Simulation summary

formula	space group	system	theory	remark	result	observed
gallium aluminum sulfide GaAlS₃	R32	sulfur-site antimony (site 1 of 2), sublattice concentration 1/24	AM05	doubtful	computed largest energy gap near the Fermi level 0.317 eV	-
sodium lithium zinc oxide NaLiZnO₂	P3m1	sodium-site potassium, sublattice concentration 1/9	evGW0@r2SCAN	-	computed largest energy gap near the Fermi level 3.739 eV; computed HOMO-LUMO gap 3.739 eV	-
titanium tin telluride TiSnTe₄	I4̄	tellurium-site selenium, sublattice concentration 1/32	r2SCAN50	-	computed largest energy gap near the Fermi level 2.727 eV; computed HOMO-LUMO gap 2.727 eV	-
GaBAs₂	Fmm2	-	hybrid DFT (HSE06)	-	computed largest energy gap near the Fermi level 1.303 eV; computed HOMO-LUMO gap 1.303 eV	-
ordered ZnS₀.₅Se₀.₂₅Te₀.₂₅	P3m1	-	DFT (PBEsol)	-	computed largest energy gap near the Fermi level 0.248 eV; computed HOMO-LUMO gap 0.248 eV	-
GaAl₄B₃N₈	Cm	neutral native nitrogen interstitial, periodic cell with 48 atoms	HISS	-	computed largest energy gap near the Fermi level 2.998 eV; computed HOMO-LUMO gap 2.981 eV; M_tot per cell 1 μ_B; largest single-site spin moment (m_max) 0.262 μ_B	-
sodium silver chloride Na₄AgCl₅	C2/m	chlorine-site selenium (site 2 of 3), sublattice concentration 1/15	hybrid DFT (HSE06)	-	computed largest energy gap near the Fermi level 2.236 eV; computed HOMO-LUMO gap 1.614 eV; M_tot per cell 1 μ_B; largest single-site spin moment (m_max) 0.516 μ_B	-
PNO	P3₂	-	PBEsol+D3	-	computed largest energy gap near the Fermi level 5.243 eV; computed HOMO-LUMO gap 5.243 eV	-
Ag₂SiSeTe₂	Cm	silicon-site gallium, sublattice concentration 1/6	optB88-vdW	-	computed largest energy gap near the Fermi level 0.300 eV; computed HOMO-LUMO gap 0.000 eV	-
HfPtS₂Se₂	P3̄m1	selenium-site bromine, sublattice concentration 1/8	DFT (r2SCAN)	-	computed largest energy gap near the Fermi level 0.807 eV; computed HOMO-LUMO gap 0.000 eV	-
zirconium oxide ZrO₂	P4₂/nmc	zirconium-site iridium, sublattice concentration 1/16	DFT (PBEsol)	doubtful	computed largest energy gap near the Fermi level 1.600 eV	undoped ZrO2 (tetragonal, P42/nmc): band gap 5.8 eV
ZnSnPSb	Cc	-	hybrid DFT (HSE06)	-	computed largest energy gap near the Fermi level 0.881 eV; computed HOMO-LUMO gap 0.881 eV	-
Zn2GeSiN4	I-42m	-	B1WC	-	computed largest energy gap near the Fermi level 3.118 eV; computed HOMO-LUMO gap 3.118 eV	-
ordered CuIn₀.₅Al₀.₅Te₂	I4̄2m	copper-site silver, doped with 6.25% silver	hybrid DFT (HSE06)	-	computed largest energy gap near the Fermi level 1.150 eV; computed HOMO-LUMO gap 1.150 eV	-
Ga4NPAs2	Amm2	-	hybrid DFT (HSE06)	-	computed largest energy gap near the Fermi level 0.202 eV; computed HOMO-LUMO gap 0.202 eV	-
barium bismuth iodide Ba₄BiI₅	Immm	neutral vacant iodine site (6-fold site), periodic cell with 30 atoms	DD-RSH-CAM	doubtful	computed largest energy gap near the Fermi level 1.174 eV	-
ordered In₀.₂Al₀.₈P	I4̄m2	neutral vacant phosphorus site (site 2 of 3), periodic cell with 50 atoms	hybrid DFT (HSE06)	-	computed largest energy gap near the Fermi level 1.066 eV; computed HOMO-LUMO gap 0.731 eV; M_tot per cell 1 μ_B; largest single-site spin moment (m_max) 0.041 μ_B	-
Y2Si2O7	P21/m	Sc substituting for Y, 1 in 8	hybrid DFT (HSE06)	-	computed largest energy gap near the Fermi level 6.757 eV; computed HOMO-LUMO gap 6.757 eV	-
ordered CdS₀.₇₅Se₀.₂₅	Pm	-	DFT (PBEsol)	-	computed largest energy gap near the Fermi level 0.854 eV; computed HOMO-LUMO gap 0.854 eV	-
ordered PbS₀.₂₅Se₀.₅Te₀.₂₅	Cmmm	neutral oxygen interstitial, periodic cell with 32 atoms	r2SCAN+rVV10	-	computed largest energy gap near the Fermi level 0.502 eV; computed HOMO-LUMO gap 0.502 eV	-
vanadium manganese selenide VMn₂Se₃	Pm	neutral vacant selenium site (next to 3 Mn and 1 V), periodic cell with 24 atoms	hybrid DFT (HSE06)	-	computed largest energy gap near the Fermi level 0.538 eV; computed HOMO-LUMO gap 0.538 eV; M_tot per cell 0.000 μ_B; largest single-site spin moment (m_max) 4.365 μ_B	-
magnesium lead tin telluride MgPb₃Sn₂Te₆	P1̄	-	hybrid DFT (HSE06)	-	computed largest energy gap near the Fermi level 0.904 eV; computed HOMO-LUMO gap 0.904 eV	-
CdO	P3m1	Zn substituting for Cd (site 2 of 6), 1 in 24	HISS	-	computed largest energy gap near the Fermi level 1.815 eV; computed HOMO-LUMO gap 1.815 eV	undoped CdO (Fm-3m): optical gap 2.3 eV
In₃Al₄P₂As₅	Cm	neutral vacant aluminum site (site 1 of 4), periodic cell with 42 atoms	HSE12	doubtful	computed largest energy gap near the Fermi level 1.184 eV; M_tot per cell 3 μ_B; largest single-site spin moment (m_max) 0.289 μ_B	-
calcium nickel oxide Ca₄NiO₆	R3̄c	calcium-site scandium (8-fold site), doped with 12.5% scandium	hybrid DFT (HSE06)	doubtful	computed largest energy gap near the Fermi level 2.145 eV	-
titanium osmium ruthenium silicide TiOsRuSi	F4̄3m	titanium-site niobium, doped with 25% niobium	hybrid DFT (HSE06)	-	computed largest energy gap near the Fermi level 0.351 eV; computed HOMO-LUMO gap 0.000 eV	-
B4P2AsSb	Pmm2	-	r2SCAN+rVV10	-	computed largest energy gap near the Fermi level 0.775 eV; computed HOMO-LUMO gap 0.775 eV	-
MgPSe₃	-	phosphorus-site silicon in a sheet, doped with 25% silicon	SCAN+rVV10	-	computed largest energy gap near the Fermi level 2.590 eV; computed HOMO-LUMO gap 0.000 eV	-
Pb₅SnS₃Se₃	P3m1	sulfur-site antimony (site 1 of 3), sublattice concentration 1/9	hybrid DFT (HSE06)	-	computed largest energy gap near the Fermi level 0.339 eV; largest single-site spin moment (m_max) 0.110 μ_B	-
delafossite YCuO₂	R3̄m	-	PBEsol+U	-	computed largest energy gap near the Fermi level 2.831 eV; computed HOMO-LUMO gap 2.831 eV	YCuO2 (phase not stated): optical gap 3.5 eV
BaRhO₆I	P312	neutral native rhodium interstitial, periodic cell with 27 atoms	hybrid DFT (HSE06)	-	computed largest energy gap near the Fermi level 1.604 eV; computed HOMO-LUMO gap 1.604 eV; M_tot per cell 1 μ_B; largest single-site spin moment (m_max) 0.512 μ_B	-
Bi₂SO₆	C2/c	oxygen-site hydrogen (site 1 of 3), doped with 4.17% hydrogen	ωB97X	doubtful	computed largest energy gap near the Fermi level 6.005 eV	-